Computed values

formula & case & theory & remark & transport cross section at 100 eV [Å²] & transport cross section at 300 eV [Å²] & transport cross section at 1000 eV [Å²] & transport cross section at 3000 eV [Å²] \\
\hline
single gas-phase pair of neutral Ca and Zn atoms & energy: CM frame, scattering: classical, potential: repulsive part, state: lowest found & scalar-relativistic PBE0 & not checked against measurements & 3.48 & 2.00 & 1.03 & 0.519 \\